non-crystalline In–Ga–Zn oxide with [In]:[Ga]:[Zn] = 2:1:2, O atom (bonded to 2 In and 2 Zn; to 1 In and 2 Zn without the defect; 3.95 Å from the defect) at an O vacancy (charge 0; the missing O was bonded to 2 In and 1 Zn; nearest metals In at 1.9 Å, Zn at 2.3 Å, Zn at 2.6 Å, In at 2.7 Å and Zn at 3.2 Å) | LAK on r2SCAN geometries (remark: such values missed their lab check; a learned potential made the glass; it may ionize in a larger cell) | quadrupole coupling C_Q of ¹⁷O: 2.87 MHz
amorphous In-Zn-O with In:Zn = 2:1, O atom (bonded to 2 In and 2 Zn; to 1 In and 3 Zn without the defect; 2.98 Å from the defect) at interstitial H (charge -1; as H on metal; nearest metals Zn at 1.6 Å, Zn at 1.7 Å, In at 2.9 Å, In at 3.3 Å and Zn at 3.6 Å) | LAK on r2SCAN geometries (remark: such values missed their lab check; a learned potential made the glass; usually not the lowest form at this charge; includes a lasting rearrangement of the glass; the sign means little, as η is near 1) | quadrupole coupling C_Q of ¹⁷O: -1.76 MHz